We ran r2SCAN+rVV10 on KCu3S2 in R-3m, #166 and found that its elastic shear modulus is 13 GPa and its modulus of elasticity is 33 GPa. When Mg30FeVO32 in P4/mmm is calculated with r2SCAN+U, the elastic shear modulus is 130 GPa and the modulus of elasticity is 310 GPa.